Formula	System	Theory	Remark	Result
Si(100)-2×1 covered by OH and H (one each per dimer), same-side OH arrangement along the dimer row	reaction O-H* + O-Si(SiCl3)Cl2* → (O)2Si(SiCl3)Cl* + HCl (later ligand exchange; following O-H* + Si2Cl6 → O-Si(SiCl3)Cl2* + HCl; the grafted Si is bonded to one O of the surface; SiCl3 = trichlorosilyl), 1.18 nm² surface cell	rev-vdW-DF2//r2SCAN+rVV10	not checked against measurements; includes a rearrangement after desorption; may be largely strain	energy required to desorb the gaseous product -0.25 eV
α-quartz SiO2(0001) with 9.7 geminal silanols per nm²	etch step (*O)2Si(OH)2 + HF(g) + HF(g) → (*O)SiF(OH)2 + *OH + HF(g) (HF breaking the Si-O back bond, with a second HF as the proton's relay), 1.44 nm² cell	RPBE//r2SCAN+rVV10	not checked against measurements; a better way to the gas may need less	E_des(product) 0.01 eV
β-Si3N4(0001) with surface densities of 6.0 OH/nm² and 6.0 NH/nm²	etch step (*N)2(*NH)SiF + HF(g) + H2O(g) → (*N)(*NH)SiF2 + *NH + H2O(g) (HF breaking the Si-N back bond (to *N), with H2O as the proton's relay), 1.50 nm² surface cell	RPBE//r2SCAN+rVV10	not checked against measurements; a better way to the gas may need less; the surface is metastable, as it has a lower form	E_des(product) 0.19 eV
F-covered monoclinic HfO2(-111), 18.3 F atoms/nm²	ligand transfer F* + SiCl2(CH3)2 → Cl* + SiFCl(CH3)2, which hands Cl to a top Hf atom (originally bonded to 5 F and 3 O), 1.31 nm² surface cell	r2SCAN+rVV10	not checked against measurements; includes a rearrangement after desorption; the ligand ends on another atom; the starting site has a lower form; the surface is metastable, as it has a lower form	E_des(product) -0.64 eV
hydroxylated hexagonal La2O3(0001), with 10.0 OH per nm²	etch step *La + *OH + HBr(g) → *La-Br + H2O(g) (HBr turning OH into H2O), 1.20 nm² surface cell	HSE06-D3(BJ)//r2SCAN+rVV10	not checked against measurements; a better way to the gas may need less; the surface has many forms, and lower ones may exist; the surface is metastable, as it has a lower form	E_des(product) 0.36 eV
fluorinated β-Ga2O3(010) with 11.6 F/nm²	ligand transfer F* + SiCl4 → Cl* + SiFCl3, which hands Cl to a top Ga atom (originally bonded to 3 F and 2 O), 1.37 nm² surface cell	RPBE//r2SCAN+rVV10	not checked against measurements; includes a rearrangement after desorption; the ligand ends on another atom; the surface is metastable, as it has a lower form	E_des(product) -1.18 eV
H-terminated GaN(0001) apart from the reaction site	reaction NH3(g) + CH3* → NH2* + CH4(g) (exchange with a surface group; the molecule's H atom bonds to the surface group's C atom, and the rest of the molecule stays on the surface) at a surface Ga atom, H-covered to 0.75 monolayer, next to an H-covered Ga, 1.05 nm² periodic surface cell	rev-vdW-DF2//r2SCAN+rVV10	not checked against measurements; includes a rearrangement after desorption	energy required to desorb the gaseous product -0.17 eV
AlN(10-10) with each surface Al terminated by one F and each surface N by one H	etch step *AlF + *N + HF(g) + H2O(g) → *AlF-F + *N-H + H2O(g) (HF splitting its H-F bond over AlF and N, with H2O as the proton's relay), 0.93 nm² surface cell	RPBE//r2SCAN+rVV10	not checked against measurements; a better way to the gas may need less	E_des of the gaseous product 0.13 eV
Ge(100)-(2×1), with one Cl on each dimer atom	etch step (*Ge)GeCl3 + Cl(g) → *Ge• + GeCl4(g) (Cl• breaking the last Ge-Ge back bond; once the site has reacted with 2 Cl2), 1.28 nm² cell	r2SCAN+rVV10	not checked against measurements; includes the strain of a crowded layer	E_des(product) 0.34 eV
H-covered Si(001)-2×1, with its top two layers of Ge	reaction H* + H* → H2(g) (recombinative desorption; both atoms leave one Ge atom) with both atoms from the first of two neighbouring top atoms that aren't dimerised (GeH-H and GeH-H), 2.36 nm² surface cell	RPBE//r2SCAN+rVV10	not checked against measurements; includes a rearrangement after desorption	energy required to desorb the gaseous product -0.49 eV
Nb(110) with a terrace F density of 3.3 per nm²	etch step *NbF3 + *F → NbF4(g) (the Nb is an adatom, and takes F from the terrace), 1.23 nm² surface cell	RPBE//r2SCAN+rVV10	not checked against measurements; the open-shell product is less sure	ΔE_des of the volatile product from its most stable adsorbed configuration located 2.06 eV
bare anatase TiO2(101)	etch step *OH + *OH → *O + H2O(g) (H2O forming from OH and a neighbouring OH; once the site has reacted with 2 HCl), 1.16 nm² surface cell	HSE06-D3(BJ)//r2SCAN+rVV10	not checked against measurements	E_des(product) 0.69 eV